Simulation summary

HoNiSb2 in P4/nmm, compare: mixture; RPBE (remark: 4f levels left out); GGA-RPBE atomic volume 22.82 A^3/atom; energy of formation E_f at the RPBE level -0.643 eV atom⁻¹
TlHgAu(CN)3 in C2/m; r²SCAN+rVV10; E_f 0.3 eV atom⁻¹